{"formula": "B-type Y2O3", "experiment": "Y2O3 (C-type, Ia-3): formation enthalpy -1905 kJ/mol", "xc": "r2SCAN+rVV10", "formation energy [eV/atom]": -3.9}
{"formula": "Cu4MgHo", "sg": "F-43m", "xc": "r²SCAN", "remark": "4f levels left out", "calculated band gap [eV]": 0.0}
{"formula": "Li2Ag2SiTe4", "sg": "I-42m", "xc": "r²SCAN", "density [g/cm³]": 5.21, "energy above competing phases [meV/atom]": 84, "cohesive energy [eV/atom]": 2.90}
{"formula": "rutile-type PdF2", "sg": "P42/mnm", "xc": "PBE, unrelaxed", "mean altermagnetic splitting in PBE [eV]": 0.081, "largest altermagnetic splitting in PBE [eV]": 0.48, "largest site moment in PBE [μB]": 1.10}
{"formula": "TaBe2C2", "sg": "P-3m1", "case": "no spin", "xc": "r²SCAN", "formation energy [eV/atom]": -0.4}
{"formula": "FeLiAsO4", "sg": "Pc", "xc": "r2SCAN+U", "calculated least direct gap [eV]": 2.23}
{"formula": "MnRbAs", "sg": "P4/nmm", "xc": "r2SCAN+rVV10", "density [g/cm³]": 4.58, "energy above competing phases [meV/atom]": -153, "cohesive energy [eV/atom]": 3.11}
{"formula": "Na2FeS2O8", "sg": "C2", "xc": "r²SCAN", "magnetic moment [μB/atom]": 0.0}